We ran ωB97X-D3(BJ) on the reactant complex of the gas-phase ligand exchange MoO2I2 + SiH3N(CH3)2 → MoO2(N(CH3)2)I + SiH3I (singlet) and found that its ΔS with respect to the free reactants at 298 K and 1 bar is -199.4 J/(mol K) and its overall charge on the first reactant's atoms by Hirshfeld (stockholder) partitioning is -0.18 e. When an intermediate of the gas-phase protolysis Ru(EtCp)(dmpd) + HCl → Ru(EtCp)Cl + Hdmpd (singlet, whose only reacting bonds are the old Ru-C and the new H-C; Hdmpd: 2,4-dimethyl-1,3-pentadiene, dmpd: 2,4-dimethylpentadienyl) is calculated with ωB97X-D3(BJ), the ΔS with respect to the free reactants at 298 K and 1 bar is -144.2 J/(mol K), the Ru···H separation in the additional bonding contact between the reactants is 1.86 Å, the Ru-H MBO (additional reactant–reactant bond) is 0.23 and the overall charge on the first reactant's atoms by Hirshfeld (stockholder) partitioning is 0.55 e. When the reactant complex of the gas-phase abstraction Ru(EtCp)(dmpd) + CH3 → Ru(CH3C(CH2)CHC(CH2)CH2)(EtCp) + CH4 (doublet; dmpd: 2,4-dimethylpentadienyl) is calculated with ωB97X-D3(BJ), the ΔS with respect to the free reactants at 298 K and 1 bar is -137.8 J/(mol K), the Ru···C separation in the additional bonding contact between the reactants is 2.10 Å, the Ru-C MBO (additional reactant–reactant bond) is 0.95, the overall charge on the first reactant's atoms by Hirshfeld (stockholder) partitioning is 0.20 e and the integrated spin density on the atoms of reactant 1 is 0.92. We ran ωB97X-D3(BJ) on the product-side complex in the gas-phase protolytic ligand exchange CoCl2 + HI → CoClI + HCl (quartet) and found that its ΔS with respect to the free reactants at 298 K and 1 bar is -103.0 J/(mol K), its overall charge on the first reactant's atoms by Hirshfeld (stockholder) partitioning is 0.06 e and its integrated spin density on the atoms of reactant 1 is 2.85. We ran ωB97X-D3(BJ) on the reactant complex of the gas-phase abstraction Ru(CH2CHCHCH2)(PhEt) + CH3 → Ru(cyclo[C(CHCH3)CHCHCHCHCH])(CH2CHCHCH2) + CH4 (doublet; PhEt: ethylbenzene) and found that its ΔS with respect to the free reactants at 298 K and 1 bar is -108.9 J/(mol K), its overall charge on the first reactant's atoms by Hirshfeld (stockholder) partitioning is 0.01 e and its integrated spin density on the atoms of reactant 1 is 0.03. When an intermediate of the gas-phase ligand exchange Al(CH3)2Cl + AlCl3 → Al(CH3)Cl2 + Al(CH3)Cl2 (singlet, with both the old and the new bonds) is calculated with ωB97X-D3(BJ), the ΔS with respect to the free reactants at 298 K and 1 bar is -180.6 J/(mol K), the length of the additional Al–Al bond between the two reactants is 2.75 Å, the MBO of the additional inter-reactant Al–Al bond is 0.16 and the overall charge on the first reactant's atoms by Hirshfeld (stockholder) partitioning is 0.06 e. We ran ωB97X-D3(BJ) on the pre-reaction complex in the gas-phase reaction of HN(CH3)2 with cyclo[NHSiH2NHSiH2] to give CH3N(CH3)SiH2NHSiH2NH2 (singlet; second reactant: a molecular model of a silazane ring of two Si; surface modeled: silicon nitride) (remark: a structure keeps a stray imaginary mode) and found that its ΔS with respect to the free reactants at 298 K and 1 bar is -154.9 J/(mol K). When the reactant complex of the gas-phase oxidative addition Rh(C2H4)(acac) + SiH2Cl2 → Rh(SiH2Cl)(C2H4)(acac)Cl (singlet; acac: acetylacetonate) is calculated with ωB97X-D3(BJ), the ΔS with respect to the free reactants at 298 K and 1 bar is -181.4 J/(mol K), the Rh···H separation in the additional bonding contact between the reactants is 1.57 Å, the Rh-H MBO (additional reactant–reactant bond) is 0.65 and the overall charge on the first reactant's atoms by Hirshfeld (stockholder) partitioning is 0.16 e.